First-principles data

r2SCAN run on YAgSb2 in P4/nmm finished: density = 7.43 g/cm³, energy above competing phases = -5 meV/atom, cohesive energy = 3.72 eV/atom, states at Fermi level = 0.27 per eV per atom
r²SCAN+rVV10 run on ZrNbTe4 in C2/m finished: density = 6.68 g/cm³, energy above competing phases = 47 meV/atom, cohesive energy = 4.55 eV/atom, states at Fermi level = 0.54 per eV per atom